| crystal | symmetry | functional | energy of mixing from Ag3InAl2Se6 and Li3InAl2Se6 in the I-4 structure [meV/atom] |
|---|---|---|---|
| LiAg5In2Al4Se12 | #82 | r2SCAN+D3(BJ) | -0.384 |